LAK predicts that the (0001) facet of corundum-type indium oxide (d_slab = 9.7 Å) has an ionisation energy of 6.6 eV. In experiments on In2O3 (Ia-3), the ionisation energy is 8.15 eV.
HSE06@PBE gives the (110) facet of chalcopyrite cadmium silicon arsenide (d_slab = 8.5 Å) an ionisation energy of 5.5 eV.
PBE0@PBE predicts that the (010) surface of CsGaSe3 (space group P21/c) (19.2 Å film) has an ionisation energy of 5.3 eV.
PW91 predicts that a free-standing 2D crystal of ordered Sn0.5Ge0.5O2 has an ionisation energy of 8.5 eV.